DFT results

Compound & Case & Functional & Remark & Result \\
\hline
aqueous conversion of [Al(H3SiO4)(OH)(H2O)4]⁺ (octahedral, singlet, ligand bound by 1 O, protonated at O ×3) to [Al(H3SiO4)(OH)(H2O)3]⁺ (trigonal bipyramidal, singlet, ligand bound by 1 O, protonated at O ×3) & balanced by liquid water; ligand, in any protonation state: silicate & LC-ωPBE-D3(BJ)/SMD//B3LYP-D4 with no outer waters & not checked against measurements & standard Gibbs energy difference (products − reactants) at 25 °C 1.2 kJ mol⁻¹ \\
BF$_{2}$/Ir(211) & - & r²SCAN+rVV10//rev-vdW-DF2 & the same calculation in rev-vdW-DF2 missed its lab check & formation energy E$_{f}$ with respect to gaseous HF, BH$_{3}$ and H$_{2}$ -4.20 eV \\
gas-phase reaction Zr(CH3O)(MeCp)2(CH3) → Zr(CH3O)(MeCp)(CH3) + MeCp & - & r²SCAN+rVV10//PBE0-D3(BJ) & not checked against measurements & ΔH_298K of reaction 369.5 kJ mol⁻¹ \\
an adlayer of CoCp on Co/Si-terminated CoSi(100) & 1.17 nm² cell & rev-vdW-DF2 & a forced packing, past saturation & φ (coverage 5.1 nm⁻²) 4.02 eV; adsorbate Bader charge, averaged over the adlayer, at 5.1 adsorbates/nm² -0.38 e \\